1. monoclinic Hg2ZnTe3 (#9): PET-MAD-S 1.6 (machine-learned potential) Hill shear modulus 16.10 GPa, VRH Young's modulus 42.84 GPa, highest phonon frequency at q = 0 for the cell used in the calculation 174.8 cm⁻¹, Poisson's ratio (Hill) 0.330, longitudinal acoustic velocity (polycrystalline average) 2.984 km s⁻¹, polycrystalline transverse sound velocity 1.502 km s⁻¹
2. orthorhombic Ga4AlAs4Sb (#44): PET-OMat-S (machine-learned potential) Hill shear modulus 36.02 GPa, VRH Young's modulus 89.38 GPa
3. tetragonal Cd2TeS (#115): PET-OMat-S (machine-learned potential) Hill shear modulus 15.02 GPa, VRH Young's modulus 40.34 GPa, CdTe–CdS mixing energy (F-43m endmembers as reference) 33.82 meV per atom, Poisson's ratio (Hill) 0.343, longitudinal acoustic velocity (polycrystalline average) 3.493 km s⁻¹, polycrystalline transverse sound velocity 1.708 km s⁻¹
4. CdMgHg2STe3 (Pm): r2SCAN+D4 Hill shear modulus 13.69 GPa, VRH Young's modulus 37.19 GPa, highest phonon frequency at q = 0 for the cell used in the calculation 337.4 cm⁻¹, CdHg3STe3–CdMg3STe3 mixing energy (Pmm2 endmembers as reference) 13.36 meV per atom, Poisson's ratio (Hill) 0.358, longitudinal acoustic velocity (polycrystalline average) 3.165 km s⁻¹
5. Ta2MoCo (Fm-3m): EAM (force field) Hill shear modulus 50.15 GPa, VRH Young's modulus 137.2 GPa, C11 202.7 GPa, C12 158.4 GPa, C44 85.79 GPa, Poisson's ratio (Hill) 0.368
6. Fe2Pt8Co5Ni (I-42m): SevenNet-l3i5 (machine-learned potential) Hill shear modulus 52.32 GPa, VRH Young's modulus 145.7 GPa, highest phonon frequency at q = 0 for the cell used in the calculation 276.7 cm⁻¹, FePt4Ni3–FePt4Co3 mixing energy (P-4m2 endmembers as reference) 10.81 meV per atom, Poisson's ratio (Hill) 0.393, longitudinal acoustic velocity (polycrystalline average) 4.321 km s⁻¹
7. orthorhombic Hf2Zr3SiCN3 (#44): PET-MAD-S 1.6 (machine-learned potential) Hill shear modulus 126.8 GPa, VRH Young's modulus 311.8 GPa, highest phonon frequency at q = 0 for the cell used in the calculation 582.4 cm⁻¹, Poisson's ratio (Hill) 0.230, longitudinal acoustic velocity (polycrystalline average) 6.439 km s⁻¹, polycrystalline transverse sound velocity 3.815 km s⁻¹
8. monoclinic InGa3PBi2Sb (#8): PET-OMAD-S (machine-learned potential) Hill shear modulus 20.56 GPa, VRH Young's modulus 53.83 GPa, highest phonon frequency at q = 0 for the cell used in the calculation 290.3 cm⁻¹, InGa3PSb3–InGa3PBi3 mixing energy (R3m endmembers as reference) 3.644 meV per atom, Poisson's ratio (Hill) 0.309, longitudinal acoustic velocity (polycrystalline average) 3.410 km s⁻¹
9. trigonal MgCd2PAs (#156): PET-OMat-S (machine-learned potential) Hill shear modulus 13.69 GPa, VRH Young's modulus 37.89 GPa, C11 83.91 GPa, C12 52.21 GPa, C13 33.68 GPa, C33 83.77 GPa
10. rhombohedral yttrium monoaluminate (#155): SevenNet-l3i5 (machine-learned potential) Hill shear modulus 70.81 GPa, VRH Young's modulus 185.5 GPa, C11 290.9 GPa, C12 142.2 GPa, C13 104.6 GPa, C33 211.9 GPa
11. trigonal HgZn5S3Se3 (#156): PBEsol Hill shear modulus 27.18 GPa, VRH Young's modulus 72.00 GPa, C11 109.3 GPa, C12 48.31 GPa
12. orthorhombic WMoGeSi3 (#38): PET-OMat-S (machine-learned potential) Hill shear modulus 148.1 GPa, VRH Young's modulus 354.9 GPa
13. Hf2ZrS3 (R32): MACE-MPA-0 (machine-learned potential) Hill shear modulus 96.26 GPa, VRH Young's modulus 242.6 GPa, highest phonon frequency at q = 0 for the cell used in the calculation 288.1 cm⁻¹, HfS–ZrS mixing energy (P-6m2 endmembers as reference) -1.647 meV per atom
14. hexagonal Ni2CuIn (#187): PET-OMat-S (machine-learned potential) Hill shear modulus 41.45 GPa, VRH Young's modulus 111.1 GPa, C11 175.1 GPa, C12 99.34 GPa, C13 70.10 GPa, C33 216.6 GPa
15. trigonal AlGaNP (#156): PBEsol Hill shear modulus 48.65 GPa, VRH Young's modulus 127.2 GPa, C11 159.6 GPa, C12 84.34 GPa, C13 64.41 GPa, C33 254.9 GPa
16. monoclinic CuGaSeTe (#9): PBE Hill shear modulus 26.03 GPa, VRH Young's modulus 67.25 GPa
17. SnSi2Ge3 (P3m1): MACE-MPA-0 (machine-learned potential) Hill shear modulus 31.80 GPa, VRH Young's modulus 82.68 GPa, C11 112.1 GPa, C12 44.50 GPa, C13 43.93 GPa, C33 133.0 GPa
18. MnFe3Co4P4 (Pm): SevenNet-l3i5 (machine-learned potential) Hill shear modulus 59.23 GPa, VRH Young's modulus 156.2 GPa, highest phonon frequency at q = 0 for the cell used in the calculation 410.4 cm⁻¹, MnCoP–FeCoP mixing energy (Pnma endmembers as reference) 13.34 meV per atom, Poisson's ratio (Hill) 0.319, longitudinal acoustic velocity (polycrystalline average) 5.502 km s⁻¹
19. trigonal WMoN2 (#156): SevenNet-l3i5 (machine-learned potential) Hill shear modulus 117.3 GPa, VRH Young's modulus 319.5 GPa, C11 529.8 GPa, C12 298.6 GPa, C13 273.7 GPa, C33 742.2 GPa
20. HfZrS3Se (Cm): PET-OMat-S+D3(BJ) (machine-learned potential) Hill shear modulus 24.89 GPa, VRH Young's modulus 60.73 GPa
21. Sn3SiGe4 (P-43m): GFN1-xTB (tight binding) Hill shear modulus 24.20 GPa, VRH Young's modulus 64.96 GPa, SnGe–SiGe mixing energy (F-43m endmembers as reference) -22.81 meV per atom
22. tetragonal AgTeSe2 (#139): MACE-MPA-0 (machine-learned potential) Hill shear modulus 22.87 GPa, VRH Young's modulus 60.67 GPa, highest phonon frequency at q = 0 for the cell used in the calculation 132.5 cm⁻¹, Poisson's ratio (Hill) 0.326, longitudinal acoustic velocity (polycrystalline average) 3.610 km s⁻¹, polycrystalline transverse sound velocity 1.833 km s⁻¹
23. LaGe2NbO8 (I-4m2): PBEsol Hill shear modulus 63.27 GPa, VRH Young's modulus 169.3 GPa, C11 304.0 GPa, C12 58.93 GPa, C13 119.4 GPa, C33 398.8 GPa
24. hexagonal trisilver arsenide (#185): PET-OMat-S (machine-learned potential) Hill shear modulus 13.67 GPa, VRH Young's modulus 38.70 GPa, C11 96.55 GPa, C12 66.93 GPa, C13 60.87 GPa, C33 115.9 GPa